DFT results

Formula	Space group	System	Functional	Result
Fe$_3$Ni$_4$	No. 12	-3% biaxial strain in the (100) plane, other dimensions held	PET-OMat-S (machine-learned potential)	energy difference ΔE with respect to the unstrained lattice 17.74 meV/atom; direction-averaged in-plane stress σ$_{ip}$ (positive for tension) -2.558 GPa
Ga$_3$AlO$_6$	No. 8	+2% uniaxial strain along [010]	GFN1-xTB (tight binding)	energy difference ΔE with respect to the unstrained lattice 2.276 meV/atom; applied uniaxial stress (σ > 0 for tension) 3.252 GPa
Sc$_5$Al$_2$N$_7$	No. 166	-1% uniaxial strain along [0001]	PBE	energy difference ΔE with respect to the unstrained lattice 1.489 meV/atom; applied uniaxial stress (σ > 0 for tension) -4.281 GPa
Zr2Se3S	Cm	+0.5% biaxial strain in the (100) plane	PBE+D3(BJ)	energy difference ΔE with respect to the unstrained lattice 0.364 meV/atom; direction-averaged in-plane stress σ$_{ip}$ (positive for tension) 0.683 GPa